Calculated properties

According to GGA-PBE, tetragonal K$_{5}$Sr$_{2}$As$_{3}$ in I4/mmm has a formation energy of -0.6 eV/atom.
According to PW91, rhombohedral Cr$_{2}$AlGaO$_{6}$ in R3 (remark: not the ground state; doubtful: it includes the strain energy of another functional's geometry) has a formation energy of -2.3 eV/atom.
At the PBEsol+D3 level, AuSn3 in Pm-3m shows a formation energy of 0.0 eV/atom.
At the GGA-PBE level, trigonal Zr$_{4}$In$_{2}$CN in P$\bar{3}$m1 (remark: doubtful: it includes the strain energy of another functional's geometry) shows a formation energy of -0.9 eV/atom.
At the DFT-LDA level, ScIn3O6 in R3 (remark: doubtful: it includes the strain energy of another functional's geometry) shows a formation energy of -2.3 eV/atom.
At the SevenNet-l3i5 (machine-learned potential) level, YAgSb2 in P4/nmm shows a formation energy of -0.6 eV/atom.
At the WC level, CdZnSe2 in P63mc (remark: doubtful: it includes the strain energy of another functional's geometry) shows a formation energy of -0.6 eV/atom.
According to GGA-PBEsol, tetragonal Sr$_{2}$SnPbO$_{6}$ in I4/m has a formation energy of -2.1 eV/atom.
At the MACE-MPA-0 (machine-learned potential) level, Mg2GeO4 in P-3m1 shows a formation energy of -2.4 eV/atom.
According to r²SCAN, monoclinic La$_{2}$Ag$_{2}$ZnSn in Pc has a formation energy of -0.5 eV/atom.
According to PBE+U, Ag5VO4 in Pmn21 has a formation energy of -0.9 eV/atom.
According to GGA-PBE, rhombohedral Dy$_{3}$Mn$_{6}$NiC$_{2}$ in R$\bar{3}$m has a formation energy of -0.1 eV/atom.
At the WC level, tetragonal IrRhAl$_{2}$ in P4/mmm shows a formation energy of -1.0 eV/atom.
According to GGA-PBEsol, tetragonal MnZnTe$_{2}$ in P$\bar{4}$m2 has a formation energy of -0.2 eV/atom.
At the DFT-LDA level, cubic MnNiGa$_{2}$ in Fm$\bar{3}$m shows a formation energy of -0.2 eV/atom.
According to SevenNet-0 (machine-learned potential), Sr2HfTaO6 in I4/m has a formation energy of -3.1 eV/atom.